DFT results

rev-vdW-DF2 gives Fe(C₆H₄NS)(C₅H₅)(cr) (molecular crystal, orthorhombic, sp. gr. Pnma, 4 f.u. per unit cell) (remark: this method missed its lab check on differences between like compounds) a ΔZPE of sublimation of -3.1 kJ/mol. rev-vdW-DF2 predicts that solid Pd(C12H28NP2Te2)2 (C12H28NP2Te2 has SMILES CC(C)P(=[Te])(N=P([Te-])(C(C)C)C(C)C)C(C)C) (molecular crystal, space group P-1, Z = 1 in the primitive cell) (remark: this method missed its lab check on differences between like compounds) has a ΔZPE of sublimation of -1.1 kJ/mol. rev-vdW-DF2 gives solid Dy(hfac)3(C4H6N2)2 (C4H6N2 has SMILES Cn1ccnc1) (molecular crystal, SG C2/c, 2 f.u./primitive cell, disordered structure treated as ordered) (remark: this method missed its lab check on differences between like compounds; the volume may be wrong, to judge by measurements) a ΔZPE of sublimation of -6.6 kJ/mol.